When BaTiSeS2 (space group C222_1, no. 20) is calculated with DFT-r2SCAN, the number of 5p electrons per barium atom in filled states is 6.0, the occupied Ba 5p band centre relative to E_F is -13.11 eV, the number of 3d electrons per titanium atom in filled states is 2.7, the number of 4p electrons per selenium atom in filled states is 4.9, the occupied Se 4p band centre relative to E_F is -2.31 eV and the number of 3p electrons per sulfur atom in filled states is 4.8.

When Cr2RhTe6 (space group P-31m, no. 162) is calculated with r²SCAN + spin-orbit coupling, the MAE per unit volume is 0.62 MJ/m³ and the MAE is 0.44 meV per magnetic atom.

We ran DFT-r2SCAN on Mg3NiAu4 (space group P4/mmm, no. 123) and found that its L* value is 89, its colour parameter a* is -1, its CIELAB b* is -2 and its C* value in CIELAB color space is 2.

We ran DFT-r2SCAN on La2Cu2AsO2Se (space group P4mm, no. 99) and found that its unsigned quadrupole coupling constant (QCC) of As is 100 MHz, its As NQR frequency ν_NQR (highest line) is 50.2 MHz, its V_zz(O) is 0.77 ×10²¹ V/m², its O-site field-gradient asymmetry parameter is 0.10, its unsigned quadrupole coupling constant (QCC) of O is 0.478 MHz and its O NQR frequency ν_NQR (highest line) is 0.143 MHz.

When NaLa(SO4)2 (space group P-1) is calculated with DFT-r2SCAN, the elastic stiffness constant C45 is 3.2 GPa, the elastic stiffness constant C46 is 5.6 GPa and the elastic stiffness constant C56 is -3.3 GPa.

We ran DFT-r2SCAN on Ni6CuAl5 (space group Immm, no. 71) and found that its number of 3d electrons per nickel atom in filled states is 9.0, its occupied Ni 3d band centre relative to E_F is -2.27 eV, its number of 3d electrons per copper atom in filled states is 9.7, its occupied Cu 3d band centre relative to E_F is -3.08 eV, its number of 3p electrons per aluminum atom in filled states is 2.5 and its occupied Al 3p band centre relative to E_F is -4.47 eV.

When Pr2Nd3PuN6 (space group C2/m, no. 12) is calculated with DFT-r2SCAN, the formation energy from the elements is -1.6 eV/atom.

When La2CoFeO6 (space group R-3) is calculated with r²SCAN+U, the ab-plane effective electron mass is 1.3 m_e and the electron effective mass along c is 1.3 m_e.

We ran GW (G0W0@r²SCAN) on Hg2CdS3 (space group Cc, no. 9) and found that its calculated E_g^dir is 0.85 eV, its renormalisation factor Z at the valence-band maximum is 0.70, its quasi-particle pole strength at the conduction band bottom is 0.74, its calculated E_g (with SOC) is 0.80 eV and its calculated SOC-corrected minimum direct gap is 0.80 eV.

When Ti3Ru4Zn (space group R-3m, no. 166) is calculated with DFT-r2SCAN, the imaginary part of the interband dielectric function at 3 eV is 29 and the imaginary part of the interband dielectric function at 5 eV is 12.

When Y3NiPt2Sn3 (space group P-62m, no. 189) is calculated with DFT-r2SCAN, the bulk modulus B is 112 GPa.

We ran r²SCAN + spin-orbit coupling on Dion–Jacobson RbLaNb2O7 (space group P4/mmm, no. 123) and found that its spin splitting of the valence band is 0.00 meV, its spin-splitting parameter α of the valence band is 0.00 eV Å, its CB spin splitting is 0.00 meV and its linear spin-splitting coefficient of the conduction band is 0.00 eV Å.